## Ta2MoFe(110) slab [No. 225], 8.8 Å film
r²SCAN results
surface energy: 3.0 J/m2